DFT results

Si-Si back-bond oxidation of edge SiH(OH)-Si on an H-saturated Si10 cluster mimicking a (100) silicon face, by H$_{2}$O$_{2}$ and NH$_{3}$ in water, 3 further explicit waters, etchant at 1 mol/L, its parts already together, multistep oxidation; LC-ωPBE-D3(BJ)/SMD//B3LYP-D4 (remark: this method missed its lab check; the change with temperature is unreliable); decadic logarithm of the Eyring–Polanyi rate per bond in s⁻¹ at 80 °C with the pre-formed etchant complex at 1 mol dm⁻³ 2.2
α-cristobalite SiO2(101) with 4.9 single silanols per nm², band of the rock of CH3 bonded to C (the highest in wavenumber of 5 such; 2 modes per cell) at the reacting site after the step O-SiMe3* + [AlMe2(OiPr)]2 → O-Al2Me3(OiPr)2* + SiMe4 (earlier: SiMe3(NMe2) binds at O-H and loses NMe2 as HNMe2), 1.6 nm² cell; r2SCAN+rVV10 (remark: not checked against measurements; the product may have lower forms); integrated IR absorption intensity per cell, polarised along the surface normal 2.6 km/mol
amorphous indium-gallium oxide (1:1 In:Ga), Ga atom (bonded to 4 O; to 5 O without the defect; 2.42 Å from the defect) at an O vacancy holding one H (charge +1; as H on metal; the missing O was bonded to 3 In and 1 Ga; nearest metals In at 2.0 Å, In at 2.1 Å, Ga at 2.4 Å, In at 2.6 Å and In at 3.8 Å); r2SCAN meta-GGA (remark: not checked against measurements; a learned potential made the glass; without the cell's charged background, about 0.2 eV higher per unit of positive charge; with the core hole its sign may differ); initial-state gallium 1s core-electron binding energy minus its mean value in the film without defects 0.32 eV; initial-state contribution to the Ga 1s binding energy shift, referenced to the same atom with no defect present 0.27 eV
parallel bilayer of CdI2-type ZnBr2 on SnS2 midway between AbC AbC and AbC BcA stacking, sites lettered from the bottom, anions in capitals, strained to a common lattice; r2SCAN+rVV10 (remark: not checked against measurements); relative stacking energy (AbC AbC taken as zero) 13.59 meV per unit cell; perpendicular distance between facing atomic planes of neighbouring layers 3.317 Å; ΔV (top vacuum − bottom vacuum) 75.6 mV
TaC (tantalum carbide) (Fm$\bar{3}$m, no. 225), iodine trapped by the tantalum vacancy, I next to 6 C; RPBE on rescaled r2SCAN geometries (remark: not checked against measurements; the small cell strains the interstitial, raising its energy); E$_{b}$ of interstitial I to the vacancy (no ZPE, E$_{b}$ > 0 for attraction) 7.32 eV; I–vacancy binding energy (relative to interstitial I, positive for attraction, with r2SCAN ZPE correction) 7.33 eV
O solute at the Σ13 (510)/[001] symmetrical tilt grain boundary of bcc W, substituting for W 0.8 Å from the boundary plane, one solute atom per 0.77 nm²; r2SCAN meta-GGA (remark: this method missed its lab check; the solute relaxes over 1 Å off that site); solute segregation energy, referenced to an interstitial site in bulk W (negative values favour segregation) -3.06 eV
AlI$_{3}$_ad on the Al$_{3}$Sc(111) facet terminated by both Al and Sc and already bearing Br adatoms at an areal density of 7.7 nm⁻², 1.16 nm² cell; optB88-vdW//rev-vdW-DF2 (remark: the same calculation in rev-vdW-DF2 missed its lab check on clean surfaces; it binds differently on the clean surface); adsorption energy difference from the bare surface (positive if weaker) 1.69 eV
Cl-adsorbed Ir(100) (θ = 3.4 Cl/nm², initially adsorbate-free surface), removal of one surface atom as IrCl3(g), 1.18 nm² cell; rev-vdW-DF2//r2SCAN+rVV10 (remark: not checked against measurements; an upper bound); lowest-energy removal cost among the sites examined, any ligands taken off the surface 7.63 eV
aqueous-phase reaction between SiH$_{2}$(CH$_{3}$)$_{2}$ and HF forming SiHF(CH$_{3}$)$_{2}$ and H$_{2}$, undissociated molecules at 1 mol/L in pure water, no explicit solvent; PBE0-D3(BJ)/SMD//B3LYP-D4 (remark: checked against only a few measurements; the continuum hydrates HF too weakly); Gibbs free energy change for the reaction at 25 °C -104.0 kJ/mol
TiAl3 (I4/mmm), Os on Al's site, the lowest of the inequivalent sites, rich limits set by the pure elements or spontaneous vacancies, ignoring other compounds; PBEsol on r2SCAN geometries (remark: not checked against measurements); Os impurity formation energy in the Ti-rich limit, referenced to bulk Os 0.05 eV; Os impurity formation energy in the Al-rich limit, referenced to bulk Os 0.59 eV
β-Si$_{3}$N$_{4}$(0001) with 6.0 NH$_{2}$/nm² and 6.0 NH/nm², band of the bend of NH bonded to Ru and Si (the lower in wavenumber of 2 such; one mode per cell) at the reacting site after the step N-H* + RuCp2 → N-Ru(C5H5)* + CpH, 1.5 nm² cell; HSE06-D3(BJ) (remark: such values missed their lab check in r2SCAN+rVV10; the product may have lower forms; less sure, as it couples to atoms that were held); band position (harmonic approximation) 735 cm⁻¹
monoclinic HfO2 (P21/c), interstitial W, net spin 1 μB at charge +1 and 0 μB at charge 0; HISS (remark: the spin is unsure; such barriers missed their lab check, and real ones can be far lower); classical barrier for electron capture at charge state +1 (configuration-coordinate diagram) 0.07 eV; electron capture barrier from Marcus theory (initial charge state +1) 0.05 eV
bare RuAl(110), ordered monolayer of the alkyne C10H18 (R-C≡CH → RCC* + ½ H2, R = octyl), 3.19 molecules per nm², 2 per cell; rev-vdW-DF2 (remark: this kind of calculation missed its lab check; r2SCAN+rVV10's magnetism here may be an artefact; such changes were mostly too negative); change in work function after coating (Δφ) -1.06 eV
amorphous 2:3:1 indium-gallium-zinc oxide, O atom (bonded to 3 In; 3.77 Å from the defect) at interstitial H (charge +1; as a hydroxyl; nearest metals Ga at 2.4 Å, Ga at 2.5 Å, Ga at 2.6 Å, In at 2.8 Å and Zn at 2.8 Å); r2SCAN meta-GGA (remark: not checked against measurements; a learned potential made the glass; without the cell's charged background, about 0.2 eV higher per unit of positive charge; with the core hole its sign may differ); initial-state oxygen 1s core-electron binding energy minus its mean value in the film without defects 0.16 eV; initial-state contribution to the O 1s binding energy shift, referenced to the same atom with no defect present 0.07 eV
amorphous In-Ga-Zn oxide (In:Ga:Zn = 2:1:3), Zn atom (neighbours O at 1.96, 1.97, 2.02 and 2.06 Å; nearest metal Zn at 2.67 Å), defect-free, quenched sample 3; LAK ΔSCF on r2SCAN geometries (remark: not checked against measurements; a learned potential made the glass); Zn 2p core-level binding energy shift relative to the Zn average in the defect-free film 0.37 eV
fluorinated α-phase Al$_{2}$O$_{3}$(0001), 5.1 terminal and 5.1 bridging fluorine atoms per square nanometre, recoil ejection of O from the surface, kick along the outward normal to the O atom, which has 3 O-Al bonds to the surface and lies 2.37 Å below the highest atom, 1.37 nm² cell at 0 K; HSE06 on r2SCAN geometries (remark: not checked against measurements); unrelaxed removal energy of neutral O (all atoms fixed) 9.63 eV
adsorbate-free Pd (111) facet, O atom (in C5MoO5; bonded to C and Mo) of reacted Mo(CO)6 (split into C5MoO5 (on Pd) and CO (on Pd)), coverage 0.95 per nm²; PBEsol ΔSCF on r2SCAN+rVV10 geometries (remark: not checked against measurements; other products may be lower); O 1s XPS chemical shift (work function of the adsorbate-free surface added) from O bound to C in gas-phase molybdenum hexacarbonyl -3.17 eV
TiSi (titanium monosilicide) (Pnma, no. 62), La$_{\mathrm{Ti}}$ defect; r2SCAN meta-GGA; q$_{Bader}$(La) 0.97 e; atomic magnetic moment of lanthanum 0 μ_B; trace of the relaxation volume tensor 21.7 Å3; closest La-Si contact 2.73 Å; closest La-Ti contact 3.22 Å
wurtzite aluminum nitride, Si$_{\mathrm{Al}}$–Y$_{\mathrm{Al}}$ pair, charge 0, spin 1/2, about C1 symmetry, nucleus: Al with 4 N at 1.87 to 1.90 Å, 3.13 Å from the atom with the most spin; DD-PBE0 on HSE06 geometries (remark: the isotropic part lacks core polarization); isotropic component of the aluminum-27 hyperfine interaction 34.1 MHz; b(²⁷Al) = (A$_{∥}$ − A$_{iso}$)/2 1.85 MHz
RhAl (rhodium aluminide) (Pm$\bar{3}$m, no. 221), Cu$_{\mathrm{Al}}$ defect, rich limits set by the pure elements or spontaneous vacancies, ignoring other compounds; PBEsol on r2SCAN geometries (remark: not checked against measurements); Cu impurity formation energy in the Rh-rich limit, referenced to bulk Cu -0.77 eV; Cu impurity formation energy in the Al-rich limit, referenced to bulk Cu 1.16 eV
amorphous indium-zinc oxide (5:1 In:Zn), In atom (bonded to 5 O; 2.90 Å from the defect) at interstitial H (charge -1; as a hydroxyl; nearest metals Zn at 2.5 Å, In at 2.6 Å, In at 2.9 Å, In at 2.9 Å and In at 3.0 Å); r2SCAN meta-GGA (remark: such values missed their lab check, which had only other elements; a learned potential made the glass; it may ionize in a larger cell; metals trap two of the electrons, and in HSE06 such forms are almost never as stable as charge +1); ¹¹⁵In C_Q 126 MHz; EFG tensor asymmetry 0.80
ordered Hf$_{0.5}$Zr$_{0.5}$O$_{2}$ (Pc, no. 7), Mn$_{\mathrm{Hf}}$ defect, polar orthorhombic phase, Hf and Zr in alternate (001) planes, charge -1, spin 2, about C1 symmetry, nucleus: Hf with 7 O at 2.04 to 2.28 Å, 3.69 Å from the atom with the most spin, mean of 2 alike; DD-PBE0 on HSE06 geometries; Voronoi spin population of the atom 0.003 electrons
amorphous indium-zinc oxide (1:3 In:Zn), O atom (bonded to 2 In and 2 Zn; 3.92 Å from the defect) at an O vacancy holding one H (charge -1; as H on metal; the missing O was bonded to 3 In and 1 Zn; nearest metals In at 1.6 Å, In at 2.0 Å, Zn at 2.3 Å, In at 2.7 Å and In at 3.6 Å); HSE06 on r2SCAN geometries (remark: such values missed their lab check; a learned potential made the glass; it may ionize in a larger cell; metals trap two of the electrons, and in HSE06 such forms are almost never as stable as charge +1); ¹⁷O C_Q -1.71 MHz
anatase titanium dioxide, Al$_{\mathrm{Ti}}$–H$_{\mathrm{i}}$ pair, charge +1, spin 1/2, about Cs symmetry, nucleus: O with 3 Ti at 1.92 to 1.99 Å, 2.73 Å from the atom with the most spin, mean of 2 alike; r2SCAN on HSE06 geometries (remark: a lower, rearranged state exists); ¹⁷O quadrupole coupling constant -0.99 MHz; Voronoi spin population of the atom 0.044 electrons